{"formula": "zinc-blende GeSi", "case": "temperature: 800", "xc": "HSE", "HSE06 lattice thermal conductivity κ_lat in the c direction at 800 K from the phonon Boltzmann equation [W/mK]": 45.81}